First-principles data

A surface Zr atom (bonded to 6 O, and to O of the adsorbate; 1.6 Å below the adsorbate-free surface's top heavy atom) beside reacted MeSO3H (split into CH3O3S (on Zr) and H (on O)) on OH-terminated m-ZrO2(-111) (4.5 bridging OH nm⁻²) (θ = 0.75 nm⁻²) was studied in r2SCAN+rVV10 (remark: other products may be lower), where its shortest bond length Zr-O equals 2.03 Å, its longest bond length Zr-O equals 2.30 Å and its bond length Zr-O (to the adsorbate) equals 2.36 Å.
A Zr atom (in C6H20HfN3O3Zr; bonded to 3 O, and to 2 O of the surface) of the adsorbed product of the step Zr-O-H* + Hf(NMe2)4 → Zr-O-Hf(NMe2)3* + HNMe2 (earlier: ZrCl4 binds at O-H and loses Cl as HCl, then H2O replaces the grafted group's Cl with OH, releasing HCl (three times)) on (101) face of alpha-cristobalite SiO2 carrying 4.9 hydroxyls per square nanometre as single silanols (θ = 0.61 nm⁻²) was studied in r2SCAN+rVV10 (remark: the product may have lower forms), where its shortest bond length Zr-O equals 1.92 Å, its longest bond length Zr-O equals 2.06 Å, its shortest bond length Zr-O (to the surface) equals 1.97 Å, its longest bond length Zr-O (to the surface) equals 2.33 Å and its height above the adsorbate-free surface's top heavy atom equals 1.2 Å.